First-principles data

When Mg3CdZn2O6 (P3m1) is calculated with LDA, the bulk modulus B_0 is 136 GPa.
We ran PBEsol on In4P2AsSb (#25) and found that its bulk modulus B_0 is 56 GPa.